[rVV10] MoO3-II (P21/m), Fe substituting for Mo, 1 in 8: calculated HOMO-LUMO energy gap ΔE_HL = 0.230 eV
[r2SCAN] monoclinic Sn5Se6 (#12), point defect In_Sn (site 3 of 3), with 5% indium: near-Fermi-level density of states (DOS, window half-width ≈ 0.4 eV) = 0.368 states/eV per atom
[PBEsol] Mg5ZnGa6 (Immm): calculated bandgap = 0.00 eV
[r2SCAN] orthorhombic CaCrO4 (#74): formation energy = -2.42 eV atom⁻¹ [measured: CaCrO4 (I41/amd): formation enthalpy = -1379.1 kJ/mol (single crystal, 298 K)]
[PBEsol+DMFT] CrNi3S4 (P-43m): maximum long-time d-shell magnetic moment in the paramagnetic phase = 0.219 μ_B, largest equal-time local magnetic moment of any d shell = 1.926 μ_B
[PBEsol] (001)-oriented rock-salt ScAs surface (#225), 8.1-Å-thick slab: surface formation energy = 0.80 J/m2
[r2SCAN] tetragonal Pt4Pd4Bi (#139): V/N = 16.0 Å^3/atom
[r2SCAN] monoclinic NaTi5Se8 (#12), point defect V_Ti⁰ (site 3 of 3), cell size N_atoms = 28: mean radial shift ⟨Δr⟩ of the defect's first neighbours (negative if inward) = -0.022 Å, largest atomic shift in the host crystal = 0.858 Å
[HSE06] monoclinic Mn2Fe3Co2Ni3 (#6), point defect V_Co⁰ (next to 2 Co, 4 Fe, 4 Mn and 2 Ni), vs. pure elements, 30 atoms/cell (remark: doubtful: it includes the strain energy of another functional's geometry): E_form = 0.11 eV
[optB88-vdW] Pt5Pd3 (P4/mmm), (110) surface, 7.8 Å film: near-Fermi-level density of states (DOS, window half-width ≈ 0.2 eV) = 1.768 states/eV per atom
[HSE06] ZrCuGa (F-43m), Ti substituting for Zr, 1 in 8: near-Fermi-level density of states (DOS, window half-width ≈ 0.4 eV) = 0.185 states/eV per atom
[r2SCAN] hexagonal HfZr6In (#187), point defect Ne_i⁰, vs. pure elements, 24 atoms/cell: E_form = 4.20 eV
[BLYP] Mg3ZnIn2 (P4/mmm), neutral In vacancy, 24-atom cell, from the pure elements (remark: doubtful: it includes the strain energy of another functional's geometry): E_form = 0.16 eV
[HSEsol] ThSe (Pm-3m), (110) surface, 5.1 Å film: calculated bandgap = 0.00 eV [measured: bulk ThSe (Fm-3m): band gap = 0 eV (a metal, no gap)]
[PBEsol] (100)-oriented tetragonal ScFeSi surface (#129), 7.8-Å-thick slab: average nearest-neighbor distance = 2.362 Å, slab thickness between the outermost nuclei = 5.916 Å, shortest interatomic distance d_min = 2.245 Å
[PBEsol] (010)-oriented monoclinic CuGaSTe surface (#9), 4.0-Å-thick slab: surface formation energy = 0.35 J/m2
[r2SCAN] TiCr2 (Fd-3m), Cd substituting for Ti, 1 in 8: ΔE_sub = 2.12 eV
[HSE03] (0001)-oriented hexagonal Mg3YSc3 surface (#176), 10.5-Å-thick slab (remark: doubtful: it includes the strain energy of another functional's geometry): surface formation energy = 1.05 J/m2
[HSE06] ScInN2 (P1), Ti substituting for Sc (site 3 of 3), 1 in 6: calculated largest E_g near the Fermi energy = 2.531 eV, calculated HOMO-LUMO energy gap ΔE_HL = 0.000 eV
[r2SCAN] Mg2MnCl6, point defect S_Cl (next to 1 Mg and 2 Mn) in a sheet, 1 in every 18 substituted (remark: doubtful): electron work function = 6.27 eV
[PBEsol] tetragonal Cs2SnCl2I2 (#139) (remark: without LO-TO splitting): top zone-centre optical mode = 112 cm⁻¹
[r2SCAN] trigonal Mg3Cd2HgTe6 (#156), point defect Cd_Mg⁰ (site 3 of 3), vs. pure elements, 48 atoms/cell: E_form = 0.99 eV
[LDA] cubic MnFeSi2 (#225): near-Fermi-level density of states (DOS, window half-width ≈ 0.4 eV) = 0.746 states/eV per atom
[HSE06] Rb2PdP2 (Cmcm), neutral P-on-Pd antisite, 30-atom cell: calculated largest E_g near the Fermi energy = 0.722 eV, calculated HOMO-LUMO energy gap ΔE_HL = 0.604 eV, net spin magnetic moment per cell = 1 μ_B, maximum local spin moment = 0.222 μ_B
[r2SCAN] triclinic Si7C4Ge3 (#1), point defect B_C (site 1 of 4), 1 in every 8 substituted (remark: doubtful: it includes the strain energy of another functional's geometry): ΔE_sub = -0.36 eV
[PBEsol+D3(BJ)] trigonal CsNa2Bi (#164), point defect V_Bi⁰, cell size N_atoms = 32: calculated HOMO-LUMO energy gap ΔE_HL = 0.000 eV
[PBEsol] cubic In3BN4 (#215), point defect H_i⁰, cell size N_atoms = 64: near-Fermi-level density of states (DOS, window half-width ≈ 0.4 eV) = 0.104 states/eV per atom
[r2SCAN] hexagonal YIr6Ge3Si (#187): cell length a = 7.116 Å, c lattice constant = 3.853 Å
[MACE-MPA-0 (machine-learned potential)] Cs2AgFeCl6 double perovskite, point defect V_Cl⁰, vs. pure elements, 40 atoms/cell (remark: not the ground state): E_form = 1.04 eV
[r2SCAN] monoclinic Hg2MgBe2Se3Te2 (#8): mean Be–neighbor distance (4 nearest neighbors) = 2.365 Å, mean Mg–neighbor distance (4 nearest neighbors) = 2.699 Å
[BEEF-vdW] cubic NbO (#221), point defect W_Nb, with 4.17% tungsten: near-Fermi-level density of states (DOS, window half-width ≈ 0.4 eV) = 0.458 states/eV per atom
[HLE17] monoclinic Y5SbSe4 (#12): near-Fermi-level density of states (DOS, window half-width ≈ 0.4 eV) = 0.536 states/eV per atom